Calculations on orthorhombic Ru2SrBaO6 in Amm2 with DFT (PBE) (remark: doubtful: it includes the strain energy of another functional's geometry) yield a formation enthalpy of -1.7 eV atom⁻¹.

With LAK, we obtain for trigonal TaHfCN in P3m1 (remark: doubtful: it includes the strain energy of another functional's geometry) a formation enthalpy of -1.1 eV atom⁻¹.

Calculations on trigonal SbB5N6 in P3m1 with PBE+D3(BJ) yield a formation enthalpy of -0.5 eV atom⁻¹.

With SevenNet-l3i5+D3(BJ) (machine-learned potential), we obtain for hexagonal TiSiO4 in P-6m2 a formation enthalpy of -2.8 eV atom⁻¹.

Calculations on monoclinic ordered Al2S1.5Se1.5 in P2/m with PBE+D3(BJ) yield a formation enthalpy of -0.9 eV atom⁻¹.

In the lab, PbTiO3 (distorted CaTiO3 type, P4mm) shows a formation enthalpy of -286.5 kcal/mol (298 K). With revPBE, we obtain for cubic PbTiO3 in Pm-3m (started as Pm-3m) a formation enthalpy of -2.1 eV atom⁻¹.

Calculations on orthorhombic Cu3SSe2 in Cmcm with DFT (PBEsol) (remark: doubtful: it includes the strain energy of another functional's geometry) yield a formation enthalpy of -0.2 eV atom⁻¹.

With r2SCAN meta-GGA, we obtain for monoclinic Ta2W2Ge3Si5 in Pm a formation enthalpy of -0.2 eV atom⁻¹.